DFT results

ordered Sn0.5Ge3.5C (100) surface (space group I-4m2), 3.7 Å slab by LDA (remark: doubtful) → WF 4.21 eV
GaNi5Se8 (space group I-4m2) by vdW-DF-cx → electronic DOS in a window of about ±0.4 eV centered on the Fermi energy 0.635 states/eV per atom
PtS6V2 (space group C2/m), isolated sheet, 1 layer thick by r2SCAN+D3(BJ) → cleavage energy Ecl 0.50 J m⁻²
Ni5Pt3 (110) surface (space group P4/mmm), 5.6 Å slab by HSE06 → computed bandgap energy 0.00 eV
NbPd2Pt4, thin (110)-oriented layer, ~11 Å thick, indexed on the ordered crystal's axes, outermost Pd replaced by Au by rVV10 → computed bandgap energy 0.00 eV
CaMgAuIn (space group C2/m), (110) surface, 4.1 Å film by r2SCAN+SOC → specific surface energy 0.88 J m⁻²
CdO3Zn2 (space group Cc), neutral vacant Cd site, 36-site supercell by r2SCAN → mean radial displacement of the defect's first coordination shell (positive outward) 0.136 Å, largest displacement magnitude among host-lattice atoms 0.205 Å
wadsleyite (Mg2SiO4) (space group Imma) by HSE06 → computed largest energy gap near the Fermi level 6.646 eV, computed occupied-unoccupied gap 6.646 eV; vs measured: Mg2SiO4 (forsterite, Pnma): band gap = 8.7 eV (300 K, normal-incidence specular reflectance)
SrCaSi4 (space group I-4m2), (100) surface, 10.8 Å film by r2SCAN+SOC (remark: doubtful) → electronic DOS in a window of about ±0.2 eV centered on the Fermi energy 0.359 states/eV per atom
Au2CuTa (110) surface (space group P4mm), 10.1 Å slab by HSE06 (remark: doubtful: it includes the strain energy of another functional's geometry) → specific surface energy 1.65 J m⁻²
Cu3Pd3Pt (space group R-3) by PBEsol → bulk elastic modulus 199 GPa
PbS4Tl2Zr (space group C2/c), neutral Li interstitial, relative to the pure elements, supercell of 32 atoms by MS1 (remark: doubtful: it includes the strain energy of another functional's geometry) → energy of formation 0.15 eV
CaTi2O4-type magnesium aluminate, Hg-for-Al substitution, sublattice concentration 1/12 by AM05 → computed largest energy gap near the Fermi level 3.454 eV, computed occupied-unoccupied gap 0.217 eV
Pt4Si (100) surface (space group P4/nmm), 3.9 Å slab by HSE06 → computed bandgap energy 0.00 eV
CaCuGe2Pt (100) surface (space group I-4m2), 8.4 Å slab by PBEsol → WF 4.03 eV
Cu2GeTi (space group P4/mmm), Si-for-Ge substitution, Si doping level: 25% by PBEsol+DMFT → maximum long-time d-shell magnetic moment in the paramagnetic phase 0.177 μ_B, maximum short-time (τ = 0) d-shell moment 1.656 μ_B
O2PdRh delafossite (10-10) surface, 5.2 Å slab by r2SCAN → WF 5.09 eV
BrClCs2I2Sn (space group C2/m) by PBEsol → ΔE_mix vs. I4/mmm Cs2SnCl2I2 and I4/mmm Cs2SnBr2I2 1.692 meV/atom
Co3SiTi2 (10-10) surface (space group P63/mmc), 4.1 Å slab by PBEsol → electronic DOS in a window of about ±0.2 eV centered on the Fermi energy 1.097 states/eV per atom
Ti2NbGe (space group P21/m) by HSE06 → formation energy -0.42 eV per atom
BaIr2BP (space group I4mm), Ga substituting for B, 1 in 5 by LDA → electronic DOS in a window of about ±0.4 eV centered on the Fermi energy 0.290 states/eV per atom
B2FeMn2 (space group P4/mbm) by HSE06 → computed bandgap energy 0.00 eV
beta-cadmium oxalate by HSE06 → lattice parameter along the a axis 5.926 Å, unit cell dimension b 5.401 Å, c-axis lattice parameter 6.493 Å
NiSb4SnZr10 (space group C2) by HISS → electronic DOS in a window of about ±0.4 eV centered on the Fermi energy 0.567 states/eV per atom